First-principles data

compound  case  theory  effective coordination number of nitrogen  mean bond length at N sites [Å]
GaN in the flat-layer P6_3/mmc-type hexagonal structure (planarity imposed), with Zn on 4.17% and Ti on 4.17% of cation sites  stress-free, one quasi-random Ga44Zn2Ti2N48 cell  r²SCAN+rVV10  3.5  1.942